DFT results

SiOCH, modeled as methylated amorphous SiO<sub>2</sub> with 2.8 Si-CH<sub>3</sub> and 1.4 OH per nm², reaction ethanedithiol → C2H5S2* + H* (by S-H scission, opening one of the surface's Si-O bonds; ethanedithiol = 1,2-ethanedithiol), 1.45 nm² slab cell, gas phase at 10 Pa / transition-state theory on rev-vdW-DF2//r²SCAN+rVV10 (remark: this method missed its lab check on sticking probabilities; one patch of a glass that a learned potential made; the product can fall back, so it assumes a further step that takes 1 s; the slab may have a lower form) / log10 of the net rate per site in s⁻¹ at 150 °C, ignoring competing reactions -12.7 / log10 of the net rate per site in s⁻¹ at 250 °C, ignoring competing reactions -12.9 / log10 of the net rate per site in s⁻¹ at 350 °C, ignoring competing reactions -13.0 / log10 of the net rate per site in s⁻¹ at 450 °C, ignoring competing reactions -13.0
a-Al<sub>2</sub>O<sub>3</sub> (7.2 OH/nm²), reaction [CH3S]* + MoO2Cl2 → Cl* + [CH3S]MoO2Cl at a full inhibitor layer of methanethiol (bound by MeSH + OH* → CH3S* + H2O; 4.5 per nm²), 1.11 nm² slab cell, gas phase at 10 Pa / transition-state theory on HSE06-D3(BJ)//r²SCAN+rVV10 (remark: not checked against measurements; an unconfirmed saddle; one patch of a glass that a learned potential made; the slab has a lower form; with estimated vibrations) / log10 of the net rate per site in s⁻¹ at 250 °C, ignoring competing reactions 2.7 / log10 of the net rate per site in s⁻¹ at 400 °C, ignoring competing reactions 2.1 / log10 of the net rate per site in s⁻¹ at 550 °C, ignoring competing reactions 1.7
pristine Cu(100), reaction HfCl4 → HfCl3* + Cl* at a full inhibitor layer of (dimethylamino)trimethylsilane (bound by SiMe3(NMe2) → SiC5H14N* + ½ H2; 2.0 per nm²), less one molecule per cell,, 1.01 nm² slab cell, gas phase at 10 Pa / transition-state theory on r²SCAN+rVV10 (remark: not checked against measurements; the product can fall back, so it assumes a further step that takes 1 s; with estimated vibrations) / log10 of the net rate per site in s⁻¹ at 150 °C, ignoring competing reactions -3.6 / log10 of the net rate per site in s⁻¹ at 250 °C, ignoring competing reactions -2.8 / log10 of the net rate per site in s⁻¹ at 350 °C, ignoring competing reactions -2.2
a-HfO<sub>2</sub> (6.7 OH/nm²), reaction O-H* + Hf(NMe2)4 → O-Hf(NMe2)3* + HNMe2 (Hf(NMe2)4 = tetrakis(dimethylamido)hafnium) at a full inhibitor layer of (dimethylamino)trimethylsilane (bound by SiMe3(NMe2) + H* → SiC3H9* + C2H7N; 2.5 per nm²), 1.19 nm² slab cell, gas phase at 10 Pa / transition-state theory on ωB97M-V//r²SCAN+rVV10 (remark: not checked against measurements; a surface atom is drawn up, over an unknown barrier; one patch of a glass that a learned potential made; the top may be a constrained point on the way into the layer; with estimated vibrations) / log10 of the net rate per site in s⁻¹ at 150 °C, ignoring competing reactions -13.2 / log10 of the net rate per site in s⁻¹ at 250 °C, ignoring competing reactions -11.8 / log10 of the net rate per site in s⁻¹ at 350 °C, ignoring competing reactions -10.7
pristine Ru(0001), reaction [C4H9S]* + MoO2Cl2 → Cl* + [C4H9S]MoO2Cl* at a full inhibitor layer of butanethiol (bound by BuSH → C4H9S* + ½ H2; 5.7 per nm²), less one molecule per cell,, 1.57 nm² slab cell, gas phase at 10 Pa / transition-state theory on rev-vdW-DF2//r²SCAN+rVV10 (remark: not checked against measurements; from a constrained structure, not a true saddle; the adsorbed precursor is ionized, so this holds only at about one per cell; the separated products may be too high; the top may be a constrained point on the way into the layer; with estimated vibrations) / log10 of the net rate per site in s⁻¹ at 250 °C, ignoring competing reactions -3.9 / log10 of the net rate per site in s⁻¹ at 400 °C, ignoring competing reactions -3.2 / log10 of the net rate per site in s⁻¹ at 550 °C, ignoring competing reactions -2.6
amorphous Si<sub>3</sub>N<sub>4</sub> film surface with NH<sub>2</sub> and NH site densities of 4.3 and 4.3 nm⁻², respectively, reaction N-H* + Ru(tmm)(CO)3 → N-Ru(CO)3(tmm·H)* (Ru(tmm)(CO)3 = tricarbonyl(trimethylenemethane)ruthenium) at a full inhibitor layer of HCOOH (bound by HCOOH + NH2* → CHO2* + NH3; 4.3 per nm²), 1.16 nm² slab cell, gas phase at 10 Pa / transition-state theory on HSE06-D3(BJ)//r²SCAN+rVV10 (remark: not checked against measurements; from a constrained structure, not a true saddle; its edge-sharing tetrahedra may be unusually reactive; one patch of a glass that a learned potential made; the product can fall back, so it assumes a further step that takes 1 s; the slab has a lower form; the true top may be higher; with estimated vibrations) / log10 of the net rate per site in s⁻¹ at 150 °C, ignoring competing reactions -12.0 / log10 of the net rate per site in s⁻¹ at 250 °C, ignoring competing reactions -12.2 / log10 of the net rate per site in s⁻¹ at 350 °C, ignoring competing reactions -12.4
amorphous Ta2O5 with 4.7 OH per nm², reaction O-H* + Ru(EtCp)2 → O-Ru(EtCp)* + EtCpH (Ru(EtCp)2 = bis(ethylcyclopentadienyl)ruthenium) at a full inhibitor layer of acetylacetone (enol) (bound by Hacac + OH* → C5H7O2* + H2O; 3.1 per nm²), 1.27 nm² cell, gas at 10 Pa / transition-state theory on ωB97M-V//r²SCAN+rVV10 (remark: not checked against measurements; crowded by its periodic images; no saddle was found; one patch of a glass that a learned potential made; the products lie above the transition state; the slab has a lower form; with estimated vibrations) / log10 of the net rate per site in s⁻¹ at 150 °C, ignoring competing reactions -16.3 / log10 of the net rate per site in s⁻¹ at 250 °C, ignoring competing reactions -13.5 / log10 of the net rate per site in s⁻¹ at 350 °C, ignoring competing reactions -11.6
bare W(110), reaction triazole → C2H2N3* + H* (by C-H scission; triazole = 1,2,4-triazole), 1.13 nm² cell, gas at 10 Pa / transition-state theory on r²SCAN+rVV10 (remark: this method missed its lab check on sticking probabilities; a higher saddle may lie on the way; an upper limit; no saddle was found) / log10 of the net rate per site in s⁻¹ at 150 °C, ignoring competing reactions 4.5 / log10 of the net rate per site in s⁻¹ at 250 °C, ignoring competing reactions 4.4 / log10 of the net rate per site in s⁻¹ at 350 °C, ignoring competing reactions 4.4 / log10 of the net rate per site in s⁻¹ at 450 °C, ignoring competing reactions 4.4
pristine Mo(110), reaction Mo(NMe2)4 → Mo(NMe2)3* + NMe2* (Mo(NMe2)4 = tetrakis(dimethylamido)molybdenum) at a full inhibitor layer of butanethiol (bound by BuSH → C4H9S* + ½ H2; 5.9 per nm²), less one molecule per cell,, 1.54 nm² slab cell, gas phase at 10 Pa / transition-state theory on rev-vdW-DF2//r²SCAN+rVV10 (remark: not checked against measurements; from a constrained structure, not a true saddle; its electronic state is in doubt; the final products' energy is unknown; with estimated vibrations) / log10 of the net rate per site in s⁻¹ at 150 °C, ignoring competing reactions -75.0 / log10 of the net rate per site in s⁻¹ at 250 °C, ignoring competing reactions -61.7 / log10 of the net rate per site in s⁻¹ at 350 °C, ignoring competing reactions -52.6
clean TiN(100), reaction BuCN → C5H8N* + H* (by C-H scission, on the surface's metal atoms; BuCN = pentanenitrile), 1.16 nm² slab cell, gas phase at 10 Pa / transition-state theory on optB88-vdW//r²SCAN+rVV10 (remark: r2SCAN+rVV10 missed its lab check on sticking probabilities; assumes that the H is carried off) / log10 of the net rate per site in s⁻¹ at 150 °C, ignoring competing reactions -4.1 / log10 of the net rate per site in s⁻¹ at 250 °C, ignoring competing reactions -3.5 / log10 of the net rate per site in s⁻¹ at 350 °C, ignoring competing reactions -3.0 / log10 of the net rate per site in s⁻¹ at 450 °C, ignoring competing reactions -2.7